DFT results

Crystal  Case  Theory  Remark  Result
amorphous Al2O3 surface at a coverage of 7.2 OH per nm²  N atom (bonded to 2 H and N; donating an H bond to O) of intact adsorbed N2H4, adsorption density 0.90 nm⁻²  PBEsol ΔSCF on r2SCAN+rVV10 geometries  not checked against measurements; one small patch, and a learned potential made the glass; the surface is metastable, as it has a lower form  N 1s core-electron binding energy shift (ΔCEBE) relative to N bound to 2 H and N in an isolated N2H4 molecule 0.18 eV
Si-terminated MnP-type NiSi(001) with 7.8 O atoms per nm², deposited at random and annealed  average of 2 samples, as-cut top layer 0.59 Å above the next (Ni) layer, surface cell area 103 Å²  r2SCAN  not checked against measurements; the bare face reconstructs in this cell  fraction of reflected electrons with conserved in-plane wavevector 0.50; electron interband reflection coefficient 0.39
hydroxylated (101) surface of α-cristobalite SiO2, 4.9 OH nm⁻², all single silanols  reaction O-SiH(NMe2)2* + OH → O-Si(NMe2)2(OH)* + H (ligand's substitution by a radical; following O-H* + SiH(NMe2)3 → O-SiH(NMe2)2* + HNMe2; the grafted Si is bonded to one O of the surface), 1.63 nm² simulation cell  rev-vdW-DF2//r2SCAN+rVV10  not checked against measurements  energy of reaction between isolated reactants and isolated products -1.56 eV; reaction energy ΔE, separated reactants → separated products, at the most favorable site found -1.83 eV; energy of reaction from isolated reactants to adsorbed products, before any product desorbs -1.77 eV; energy required to desorb the gaseous product 0.22 eV
a-InGaZnO (In:Ga:Zn = 1:1:4)  O atom (bonded to 1 Ga and 3 Zn; 2.94 Å from the defect) at an O vacancy holding two H (charge +2; as one H on metal and a hydroxyl; the missing O was bonded to 2 Ga and 1 Zn; nearest metals Ga at 1.8 Å, Zn at 1.9 Å, Ga at 2.0 Å, Ga at 3.2 Å and Ga at 3.4 Å)  r2SCAN  such values missed their lab check; a learned potential made the glass  electric quadrupole coupling constant C_Q of the O-17 nucleus -3.13 MHz; electric-field-gradient (EFG) asymmetry η 0.23